First-principles data

Crystal & Symmetry & Functional & Shear elastic modulus [GPa] & Modulus of elasticity in tension [GPa] & Negative ratio of transverse to axial strain & Mass density [g/cm^3] & Modulus of hydrostatic compression [GPa] & Elastic anisotropy (universal index) \\
\hline
indium vanadium oxide (InV3O9) & C2/c & DFT (r2SCAN) & 21.1 & 52.1 & 0.23 & 3.14 & 31.3 & 0.84 \\